Simulation summary

TlP (thallium phosphide) in P21/c was studied in r2SCAN+rVV10, where its density equals 7.36 g/cm³, its energy above competing phases equals 55 meV/atom, its cohesive energy equals 2.94 eV/atom and its states at Fermi level equals 0.14 per eV per atom.

Within r2SCAN+U, Ni8O9 in P-31m is found to have an energy of formation of -1.10 eV per atom.

Pd2ZrIn in Fm-3m was studied in PBE, where its density equals 9.56 g/cm³, its energy above competing phases equals -34 meV/atom, its cohesive energy equals 4.68 eV/atom and its states at Fermi level equals 0.71 per eV per atom.

Rb3Ru2Br9 in R3m was studied in r2SCAN, where its net moment equals 0.00 μB per atom.

Within r2SCAN, Gd12Ru2Cu3Ag2 in Imm2 is found to have an energy of formation of -0.15 eV per atom.

chalcopyrite zinc silicon diphosphide in I-42d was studied in DD-r2SCANH with spin-orbit coupling, where its theoretical band gap equals 2.04 eV. In experiments on it, the band gap is 2.2 eV (approximate value).

Within HSE06, (ClO2)BF4 in Cc is found to have a theoretical least direct gap of 4.06 eV.

YbCrB4 in Cmmm was studied in r2SCAN, where its density equals 7.72 g/cm³, its energy above competing phases equals -97 meV/atom, its cohesive energy equals 5.67 eV/atom and its states at Fermi level equals 0.77 per eV per atom.

CsFe3F10 in P4/mmm was studied in r2SCAN+U, where its volume equals 15.4 Å³ per atom.

Within r2SCAN, Re2FeSi in Fm-3m is found to have a volume of 13.0 Å³ per atom.

Within r2SCAN+rVV10, TlBiSe2 (thallium bismuth diselenide) in R-3m is found to have a density of 7.93 g/cm³, an energy above competing phases of 64 meV/atom and a cohesive energy of 3.02 eV/atom.

GaZr4Se8 in F-43m was studied in PBE, where its volume equals 25.1 Å³ per atom.

Ni2PdBr6 in C2/m was studied in r2SCAN+rVV10, where its largest atomic moment equals 1.54 μB, its magnetisation equals 0.00 T and its lead of parallel spins over the best other order equals -9 meV per magnetic atom.

Within rev-vdW-DF2, CsSrI3 (cesium strontium iodide) in Cmcm is found to have a net moment of 0.00 μB per atom.

Within PBEsol, NaLaO2 (sodium lanthanum oxide) in I41/amd is found to have a net moment of 0.00 μB per atom.

Within r2SCAN+rVV10, CsBaCl3 in P4/nmm is found to have a density of 3.80 g/cm³, an energy above competing phases of 67 meV/atom and a cohesive energy of 4.07 eV/atom.

Within r2SCAN, BaCu2Cd(CN)6 in P1 is found to have a density of 2.74 g/cm³ and a cohesive energy of 5.23 eV/atom.

LuBi(BO3)2 in P-1 was studied in r2SCAN, where its net moment equals 0.00 μB per atom.

Cs3LiVS5 in C2/m was studied in PBE, where its energy of formation equals -1.17 eV per atom.

Er2O2Se (erbium oxyselenide) in P-3m1 was studied in PBE (remark: 4f moments left out), where its net moment equals 0.00 μB per atom.

Within r2SCAN, PSeS in Fdd2 is found to have a density of 2.88 g/cm³, an energy above competing phases of 101 meV/atom and a cohesive energy of 3.01 eV/atom.

LiMnF4 in P21/c (element: Li) was studied in r2SCAN, where its mean binding energy of the Li equals 5.31 eV per atom, its mean voltage for removing all the Li equals 5.31 V, its swelling with the Li, against the emptied crystal equals 11.6 %, its energy above rivals with all the Li removed equals 47 meV per atom and its mean voltage of taking out all its Li equals 5.31 V.

Rb3PdF5 in P4/mbm was studied in r2SCAN, where its net moment equals 0.00 μB per atom.

Within r2SCAN+rVV10, YAg3Cl6 in R3 is found to have a net moment of 0.00 μB per atom.

Within r2SCAN+rVV10, Cs3SeS2 in P-62m is found to have a theoretical band gap of 1.38 eV.

RbGeSi2As3 in Cmc21 was studied in r2SCAN, where its theoretical band gap equals 1.32 eV.

Within r2SCAN, BaB2O3F2 in P21 is found to have a volume of 10.9 Å³ per atom.

Within r2SCAN+U, Sr4Fe4O11 in P4/mmm is found to have a lead of parallel spins over the best other order of -128 meV per magnetic atom.

AsI3 (arsenic(III) iodide) in P212121 was studied in r2SCAN+D4, where its density equals 4.60 g/cm³ and its energy above competing phases equals 23 meV/atom. Measurements on AsI3 (hexagonal, R-3) find a density of 4.73 g/cm³ (298 K).

SnS2O7 in P21 was studied in PBE, where its density equals 2.68 g/cm³, its energy above competing phases equals 17 meV/atom and its cohesive energy equals 4.38 eV/atom.

Within r2SCAN, KRuO3 in Fd-3m is found to have a volume of 13.7 Å³ per atom.

Within r2SCAN+rVV10, ordered Rb0.5Li0.5F in I-42d is found to have an energy of formation of -3.01 eV per atom.